DFT results

* polar orthorhombic (Pca21) HfO2 with Ca on 6.25% of the cation sites and compensating vacancies on 3.12% of the O sites, stress-free, one quasi-random Hf30Ca2O62 cell, uniform polarization reversal through the tetragonal structure: r²SCAN (remark: the same calculation in r2SCAN+rVV10 missed its lab check; the tetragonal structure is distorted; real films switch at far lower fields) Ec (intrinsic, max. path slope, forward) 15.2 MV/cm, ideal coercive field from the steepest point of the switching energy profile, backward 9.4 MV/cm
* InGaZnO4 in the amorphous phase, O atom (bonded to 1 In and 3 Zn; 2.53 Å from the defect) at interstitial H (charge +1; as a hydroxyl; nearest metals Zn at 2.4 Å, Zn at 2.5 Å, Zn at 2.5 Å, In at 2.7 Å and Ga at 2.9 Å): r²SCAN (remark: not checked against measurements; a learned potential made the glass; without the cell's charged background, about 0.2 eV higher per unit of positive charge; with the core hole its sign may differ) initial-state O 1s core-level binding energy shift relative to the O average in the defect-free film 0.02 eV, defect-induced initial-state shift in the O 1s binding energy of the same atom 0.34 eV
* gaseous NHF2⁺, doublet, cation of: difluoroamine: ωB97X-D3(BJ) vibrational wavenumber in the harmonic approximation (mode 1 out of 6, lowest first) 587 1/cm, vibrational wavenumber in the harmonic approximation (mode 2 out of 6, lowest first) 717 1/cm, vibrational wavenumber in the harmonic approximation (mode 3 out of 6, lowest first) 1268 1/cm, vibrational wavenumber in the harmonic approximation (mode 4 out of 6, lowest first) 1294 1/cm, vibrational wavenumber in the harmonic approximation (mode 5 out of 6, lowest first) 1434 1/cm, vibrational wavenumber in the harmonic approximation (mode 6 out of 6, lowest first) 3291 1/cm
* gaseous RhH(chd)⁺, doublet, rearranged, cation of: (1,3-cyclohexadiene)hydridorhodium: ωB97X-D3(BJ) shortest Rh–H distance 2.752 Å, shortest Rh–C distance 2.096 Å